Computed values

Formula  Case  Functional  Remark  Transition level below conduction band (+1/-1) [eV]
substitutional fluorine impurity (F_O) in amorphous InGaZnO₄ prepared by melt quenching at 3 K/ps  at an O site originally bonded to Ga at 1.82 Å, Zn at 1.91 Å, In at 2.07 Å  HSE06 (relaxed in HSE06)  a learned potential made the glass; not checked against measurements; one site in one model; the ion has left its site, so it's more like an interstitial near a neutral vacancy; includes a lasting rearrangement of the glass  -0.42